Relaxed structures from a DFT study of interstitial He at the C core of the Lomer edge dislocation in SiC (F-43m)

They can include metastable forms and reference structures, such as a clean host or a free molecule. Learned potentials proposed many of the starting structures, and made any amorphous part.

The defect in the dipole's cell (C280HeSi280), relaxed in r2SCAN:
561
Lattice="15.3561 -15.482 -1.5404 15.3562 15.482 1.5401 0 0 12.3218" pbc="T T T"
Si 15.315 -13.82 0
C 13.917 -12.652 0
C 16.969 -12.725 0
Si 15.747 -9.397 0
Si 18.827 -9.444 0
Si 12.738 -9.319 0
Si 9.729 -9.207 0
C 20.431 -8.355 0
C 14.277 -8.264 0
C 17.313 -8.306 0
C 8.187 -8.195 0
C 11.271 -8.207 0
Si 6.649 -5.161 0
Si 9.726 -5.161 0
Si 12.734 -5.072 0
Si 15.73 -4.99 0
Si 18.818 -4.952 -0.001
Si 21.962 -4.887 -0.002
Si 25.125 -4.887 -0.002
C 8.187 -4.176 0
C 5.178 -4.059 0
C 11.197 -4.059 0
C 14.163 -3.906 0
C 17.213 -3.861 0
C 20.335 -3.796 -0.002
C 26.752 -3.796 -0.002
C 23.544 -3.708 -0.005
Si 7.038 -1.039 0
Si 9.337 -1.04 0
Si 4.177 -0.678 0
Si 12.197 -0.677 0
Si 1.127 -0.583 0
Si 15.248 -0.583 0
Si 18.35 -0.516 0
Si 28.737 -0.516 0
Si 21.534 -0.363 -0.006
Si 25.554 -0.363 -0.006
C 15.069 -14.906 1.54
Si 14.074 -11.564 1.54
Si 17.123 -11.632 1.54
C 18.76 -10.562 1.54
C 15.665 -10.49 1.54
C 12.678 -10.373 1.541
Si 8.187 -7.183 1.54
Si 11.272 -7.186 1.54
Si 14.287 -7.196 1.54
Si 17.324 -7.194 1.54
Si 20.433 -7.207 1.54
Si 23.543 -7.211 1.54
C 6.641 -6.176 1.54
C 9.734 -6.176 1.54
C 12.778 -6.118 1.54
C 15.787 -6.083 1.54
C 18.866 -6.077 1.54
C 21.987 -6.04 1.54
Si 8.187 -3.174 1.54
Si 5.251 -3.016 1.54
Si 11.124 -3.016 1.54
Si 14.039 -2.822 1.54
Si 17.091 -2.76 1.54
Si 20.242 -2.672 1.54
Si 26.846 -2.672 1.54
Si 23.544 -2.579 1.54
C 6.772 -2.048 1.54
C 9.603 -2.048 1.54
C 3.931 -1.758 1.54
C 12.444 -1.758 1.54
C 15.461 -1.67 1.54
C 18.55 -1.612 1.54
C 28.537 -1.612 1.54
C 21.74 -1.497 1.54
C 25.347 -1.497 1.54
He 23.544 -0.216 1.54
Si 6.234 1.435 1.54
Si 10.141 1.435 1.54
Si 3.048 1.597 1.54
Si 13.327 1.597 1.54
Si 16.416 1.662 1.54
Si 19.436 1.759 1.54
Si 27.651 1.76 1.54
Si 22.253 2.093 1.54
Si 24.835 2.093 1.54
C 8.187 2.408 1.54
C 4.779 2.655 1.54
C 11.595 2.655 1.54
C 14.762 2.757 1.54
C 17.814 2.83 1.54
C 20.698 3.05 1.54
C 26.389 3.051 1.54
C 23.544 3.327 1.54
Si 6.622 5.944 1.54
Si 9.753 5.943 1.54
Si 12.904 6.038 1.54
Si 15.984 6.084 1.54
Si 18.993 6.163 1.54
Si 22.002 6.275 1.54
C 8.187 7.109 1.54
C 11.3 7.127 1.54
C 14.418 7.176 1.54
C 17.454 7.217 1.54
C 20.46 7.275 1.54
Si 18.997 10.41 1.54
Si 12.913 10.53 1.539
Si 16 10.492 1.54
C 14.518 11.621 1.54
C 17.567 11.575 1.54
Si 15.314 -13.82 3.081
C 13.917 -12.652 3.081
C 16.969 -12.725 3.081
Si 15.747 -9.397 3.081
Si 18.827 -9.444 3.081
Si 12.738 -9.318 3.081
Si 9.729 -9.206 3.081
C 20.431 -8.355 3.081
C 14.277 -8.264 3.081
C 17.313 -8.305 3.081
C 8.187 -8.194 3.081
C 11.271 -8.206 3.081
Si 6.649 -5.161 3.08
Si 9.726 -5.161 3.08
Si 12.734 -5.072 3.08
Si 15.73 -4.99 3.081
Si 18.818 -4.952 3.081
Si 21.962 -4.887 3.082
Si 25.125 -4.887 3.082
C 8.187 -4.176 3.081
C 5.178 -4.058 3.081
C 11.197 -4.059 3.08
C 14.163 -3.906 3.08
C 17.213 -3.861 3.08
C 20.335 -3.796 3.082
C 26.752 -3.796 3.082
C 23.544 -3.708 3.086
Si 7.038 -1.039 3.081
Si 9.337 -1.04 3.08
Si 4.177 -0.678 3.081
Si 12.197 -0.677 3.08
Si 1.127 -0.583 3.081
Si 15.248 -0.583 3.08
Si 18.35 -0.516 3.08
Si 28.737 -0.516 3.08
Si 21.534 -0.363 3.086
Si 25.554 -0.363 3.086
C 5.897 0.377 3.08
C 10.478 0.377 3.08
C 2.799 0.515 3.081
C 13.576 0.515 3.08
C 16.662 0.576 3.081
C 19.755 0.674 3.082
C 27.332 0.675 3.081
C 22.717 1.081 3.098
C 24.371 1.081 3.098
Si 8.187 3.576 3.08
Si 4.907 3.76 3.08
Si 11.468 3.76 3.08
Si 14.608 3.849 3.081
Si 17.657 3.918 3.081
Si 20.608 4.102 3.082
Si 26.48 4.102 3.081
Si 23.544 4.29 3.083
C 6.596 4.782 3.08
C 9.779 4.782 3.08
C 12.971 4.92 3.08
C 16.066 4.992 3.081
C 19.053 5.109 3.081
C 22.012 5.271 3.081
C 25.075 5.271 3.081
Si 11.298 8.275 3.08
Si 14.407 8.288 3.081
Si 17.444 8.286 3.081
Si 20.458 8.296 3.08
C 9.744 9.442 3.08
C 12.865 9.405 3.081
C 15.944 9.399 3.081
C 18.953 9.364 3.08
Si 14.64 12.723 3.08
Si 17.692 12.66 3.08
C 16.27 13.812 3.08
C 15.067 -14.906 4.621
Si 14.074 -11.564 4.621
Si 17.123 -11.632 4.621
C 18.759 -10.562 4.621
C 15.664 -10.49 4.621
C 12.679 -10.373 4.621
Si 8.187 -7.182 4.621
Si 11.273 -7.185 4.621
Si 14.287 -7.196 4.621
Si 17.324 -7.194 4.621
Si 20.433 -7.207 4.621
Si 23.543 -7.21 4.621
C 6.64 -6.176 4.621
C 9.734 -6.176 4.621
C 12.778 -6.118 4.621
C 15.787 -6.083 4.621
C 18.866 -6.077 4.621
C 21.987 -6.04 4.622
Si 8.187 -3.174 4.621
Si 5.25 -3.016 4.621
Si 11.124 -3.016 4.621
Si 14.04 -2.822 4.621
Si 17.095 -2.759 4.621
Si 20.254 -2.669 4.621
Si 26.833 -2.669 4.621
Si 23.544 -2.539 4.62
C 6.771 -2.048 4.621
C 9.603 -2.049 4.621
C 3.929 -1.759 4.621
C 12.445 -1.759 4.621
C 15.464 -1.671 4.621
C 18.558 -1.612 4.62
C 28.529 -1.612 4.62
C 21.768 -1.481 4.622
C 25.319 -1.481 4.622
Si 6.234 1.435 4.621
Si 10.141 1.434 4.621
Si 3.047 1.597 4.621
Si 13.327 1.597 4.621
Si 16.417 1.662 4.621
Si 19.437 1.76 4.622
Si 27.65 1.76 4.622
Si 22.254 2.093 4.628
Si 24.834 2.093 4.628
C 8.187 2.408 4.621
C 4.779 2.655 4.621
C 11.595 2.654 4.621
C 14.762 2.757 4.621
C 17.814 2.83 4.621
C 20.698 3.051 4.623
C 26.389 3.051 4.623
C 23.544 3.329 4.626
Si 6.622 5.944 4.621
Si 9.753 5.943 4.621
Si 12.904 6.038 4.621
Si 15.984 6.084 4.621
Si 18.993 6.163 4.621
Si 22.002 6.276 4.621
C 8.187 7.109 4.621
C 11.3 7.127 4.621
C 14.418 7.176 4.621
C 17.454 7.218 4.621
C 20.46 7.276 4.621
Si 18.997 10.41 4.621
Si 12.913 10.53 4.622
Si 16 10.492 4.621
C 14.518 11.621 4.621
C 17.567 11.576 4.621
Si 15.313 -13.821 6.161
C 13.916 -12.652 6.161
C 16.968 -12.726 6.161
Si 15.747 -9.397 6.161
Si 18.827 -9.444 6.161
Si 12.738 -9.318 6.161
Si 9.73 -9.204 6.161
C 20.431 -8.355 6.161
C 14.277 -8.264 6.161
C 17.313 -8.306 6.161
C 8.187 -8.193 6.161
C 11.272 -8.205 6.161
Si 6.649 -5.161 6.161
Si 9.726 -5.161 6.161
Si 12.735 -5.071 6.161
Si 15.731 -4.989 6.161
Si 18.82 -4.95 6.161
Si 21.965 -4.881 6.161
Si 25.122 -4.881 6.161
C 8.187 -4.176 6.161
C 5.178 -4.058 6.161
C 11.197 -4.058 6.161
C 14.164 -3.906 6.161
C 17.215 -3.861 6.161
C 20.339 -3.792 6.161
C 26.748 -3.793 6.161
C 23.544 -3.694 6.16
Si 7.038 -1.039 6.161
Si 9.337 -1.04 6.161
Si 4.176 -0.678 6.161
Si 12.198 -0.678 6.161
Si 1.125 -0.583 6.161
Si 15.25 -0.583 6.161
Si 18.355 -0.516 6.161
Si 28.732 -0.516 6.161
Si 21.551 -0.364 6.162
Si 25.537 -0.364 6.161
C 5.896 0.376 6.161
C 10.478 0.376 6.161
C 2.798 0.514 6.161
C 13.576 0.514 6.161
C 16.664 0.576 6.161
C 19.761 0.673 6.161
C 27.327 0.673 6.161
C 22.725 1.07 6.163
C 24.362 1.07 6.163
Si 8.187 3.576 6.161
Si 4.907 3.76 6.161
Si 11.468 3.76 6.161
Si 14.608 3.849 6.161
Si 17.657 3.918 6.161
Si 20.608 4.103 6.162
Si 26.48 4.103 6.162
Si 23.544 4.293 6.164
C 6.596 4.782 6.161
C 9.779 4.782 6.161
C 12.971 4.92 6.161
C 16.066 4.992 6.161
C 19.052 5.109 6.162
C 22.012 5.273 6.162
C 25.075 5.273 6.162
Si 11.297 8.275 6.162
Si 14.407 8.288 6.161
Si 17.444 8.286 6.161
Si 20.458 8.297 6.161
C 9.744 9.442 6.162
C 12.865 9.404 6.162
C 15.943 9.399 6.161
C 18.953 9.364 6.161
Si 14.636 12.723 6.161
Si 17.69 12.66 6.161
C 16.267 13.811 6.161
C 15.066 -14.906 7.701
Si 14.074 -11.564 7.701
Si 17.123 -11.633 7.701
C 18.759 -10.562 7.701
C 15.664 -10.49 7.701
C 12.679 -10.373 7.701
Si 8.187 -7.182 7.702
Si 11.273 -7.185 7.701
Si 14.287 -7.196 7.701
Si 17.325 -7.194 7.701
Si 20.434 -7.205 7.701
Si 23.543 -7.209 7.701
C 6.64 -6.176 7.702
C 9.734 -6.175 7.701
C 12.778 -6.117 7.701
C 15.788 -6.082 7.701
C 18.867 -6.076 7.701
C 21.988 -6.037 7.701
Si 8.187 -3.174 7.701
Si 5.25 -3.016 7.701
Si 11.124 -3.016 7.701
Si 14.041 -2.822 7.701
Si 17.096 -2.759 7.701
Si 20.256 -2.667 7.701
Si 26.831 -2.667 7.701
Si 23.544 -2.538 7.701
C 6.771 -2.048 7.701
C 9.604 -2.048 7.701
C 3.929 -1.759 7.701
C 12.445 -1.759 7.701
C 15.465 -1.671 7.701
C 18.559 -1.612 7.701
C 28.528 -1.612 7.701
C 21.771 -1.48 7.701
C 25.316 -1.48 7.701
Si 6.233 1.434 7.701
Si 10.141 1.434 7.701
Si 3.047 1.597 7.701
Si 13.328 1.597 7.701
Si 16.418 1.661 7.701
Si 19.439 1.759 7.701
Si 27.649 1.759 7.701
Si 22.255 2.088 7.701
Si 24.832 2.087 7.701
C 8.187 2.408 7.701
C 4.779 2.655 7.701
C 11.596 2.654 7.701
C 14.763 2.756 7.701
C 17.815 2.83 7.701
C 20.701 3.049 7.701
C 26.387 3.049 7.701
C 23.544 3.325 7.701
Si 6.622 5.944 7.701
Si 9.753 5.943 7.701
Si 12.904 6.038 7.701
Si 15.984 6.085 7.701
Si 18.992 6.164 7.701
Si 22.001 6.278 7.701
C 8.187 7.109 7.701
C 11.299 7.127 7.702
C 14.417 7.176 7.701
C 17.454 7.218 7.701
C 20.459 7.277 7.701
Si 18.996 10.411 7.701
Si 12.911 10.532 7.701
Si 15.999 10.493 7.701
C 14.516 11.621 7.701
C 17.566 11.576 7.701
Si 15.314 -13.82 9.241
C 13.917 -12.652 9.241
C 16.968 -12.725 9.241
Si 15.747 -9.397 9.241
Si 18.827 -9.444 9.241
Si 12.738 -9.318 9.241
Si 9.729 -9.206 9.241
C 20.431 -8.355 9.241
C 14.277 -8.264 9.241
C 17.313 -8.306 9.241
C 8.187 -8.194 9.241
C 11.271 -8.206 9.241
Si 6.649 -5.161 9.242
Si 9.726 -5.161 9.242
Si 12.735 -5.071 9.241
Si 15.731 -4.989 9.241
Si 18.82 -4.95 9.241
Si 21.965 -4.881 9.241
Si 25.122 -4.881 9.241
C 8.187 -4.176 9.242
C 5.178 -4.058 9.242
C 11.197 -4.058 9.241
C 14.164 -3.906 9.241
C 17.215 -3.861 9.241
C 20.339 -3.792 9.241
C 26.748 -3.793 9.241
C 23.544 -3.694 9.241
Si 7.038 -1.039 9.242
Si 9.337 -1.04 9.241
Si 4.176 -0.678 9.241
Si 12.198 -0.678 9.241
Si 1.125 -0.583 9.242
Si 15.25 -0.583 9.241
Si 18.355 -0.516 9.241
Si 28.732 -0.516 9.241
Si 21.551 -0.364 9.24
Si 25.537 -0.364 9.24
C 5.896 0.376 9.241
C 10.478 0.376 9.241
C 2.798 0.514 9.242
C 13.577 0.514 9.241
C 16.664 0.576 9.241
C 19.761 0.673 9.241
C 27.327 0.673 9.241
C 22.725 1.07 9.239
C 24.362 1.07 9.239
Si 8.187 3.576 9.241
Si 4.907 3.76 9.241
Si 11.468 3.76 9.241
Si 14.608 3.849 9.241
Si 17.657 3.918 9.241
Si 20.608 4.103 9.24
Si 26.48 4.103 9.24
Si 23.544 4.293 9.239
C 6.596 4.781 9.241
C 9.779 4.781 9.241
C 12.971 4.92 9.241
C 16.067 4.992 9.241
C 19.052 5.109 9.241
C 22.012 5.273 9.24
C 25.075 5.273 9.24
Si 11.296 8.276 9.241
Si 14.406 8.288 9.241
Si 17.444 8.286 9.241
Si 20.458 8.297 9.242
C 9.743 9.445 9.241
C 12.864 9.405 9.241
C 15.943 9.399 9.242
C 18.953 9.365 9.242
Si 14.635 12.723 9.241
Si 17.69 12.66 9.241
C 16.266 13.811 9.241
C 15.069 -14.906 10.781
Si 14.074 -11.564 10.781
Si 17.123 -11.632 10.781
C 18.76 -10.562 10.781
C 15.665 -10.49 10.781
C 12.678 -10.373 10.781
Si 8.187 -7.182 10.782
Si 11.272 -7.186 10.782
Si 14.287 -7.196 10.781
Si 17.324 -7.194 10.781
Si 20.433 -7.207 10.781
Si 23.543 -7.211 10.781
C 6.641 -6.176 10.782
C 9.734 -6.176 10.782
C 12.778 -6.118 10.782
C 15.787 -6.083 10.781
C 18.866 -6.077 10.781
C 21.987 -6.04 10.78
Si 8.187 -3.174 10.782
Si 5.25 -3.016 10.782
Si 11.124 -3.016 10.782
Si 14.04 -2.822 10.782
Si 17.095 -2.759 10.782
Si 20.254 -2.669 10.781
Si 26.833 -2.669 10.781
Si 23.544 -2.539 10.782
C 6.771 -2.048 10.782
C 9.604 -2.048 10.782
C 3.929 -1.759 10.782
C 12.445 -1.758 10.782
C 15.464 -1.671 10.782
C 18.558 -1.612 10.782
C 28.529 -1.612 10.782
C 21.768 -1.482 10.78
C 25.319 -1.482 10.78
Si 6.234 1.435 10.782
Si 10.141 1.434 10.782
Si 3.047 1.597 10.782
Si 13.327 1.597 10.781
Si 16.417 1.662 10.781
Si 19.437 1.76 10.78
Si 27.65 1.76 10.78
Si 22.254 2.093 10.774
Si 24.834 2.093 10.774
C 8.187 2.408 10.782
C 4.779 2.655 10.782
C 11.595 2.654 10.782
C 14.762 2.756 10.782
C 17.814 2.83 10.781
C 20.698 3.051 10.779
C 26.389 3.051 10.779
C 23.544 3.329 10.777
Si 6.622 5.943 10.781
Si 9.753 5.943 10.781
Si 12.904 6.038 10.781
Si 15.984 6.084 10.781
Si 18.993 6.163 10.781
Si 22.002 6.276 10.781
C 8.187 7.109 10.781
C 11.299 7.127 10.781
C 14.418 7.176 10.781
C 17.454 7.218 10.782
C 20.46 7.276 10.782
Si 18.996 10.411 10.782
Si 12.911 10.532 10.781
Si 15.999 10.493 10.782
C 14.516 11.621 10.782
C 17.566 11.576 10.782
C 5.897 0.377 12.322
C 10.478 0.377 12.322
C 2.799 0.515 12.322
C 13.576 0.515 12.322
C 16.662 0.576 12.322
C 19.755 0.674 12.321
C 27.332 0.675 12.321
C 22.717 1.081 12.305
C 24.371 1.081 12.305
Si 8.187 3.576 12.322
Si 4.907 3.76 12.322
Si 11.468 3.76 12.322
Si 14.608 3.849 12.322
Si 17.657 3.918 12.322
Si 20.608 4.102 12.321
Si 26.48 4.102 12.321
Si 23.544 4.29 12.32
C 6.596 4.782 12.322
C 9.779 4.782 12.322
C 12.971 4.92 12.322
C 16.066 4.992 12.322
C 19.053 5.109 12.322
C 22.012 5.271 12.321
C 25.075 5.271 12.321
Si 11.297 8.275 12.321
Si 14.407 8.287 12.321
Si 17.444 8.286 12.322
Si 20.458 8.296 12.322
C 9.744 9.442 12.32
C 12.865 9.404 12.321
C 15.944 9.399 12.322
C 18.953 9.364 12.322
Si 14.636 12.723 12.322
Si 17.69 12.66 12.322
C 16.267 13.811 12.322
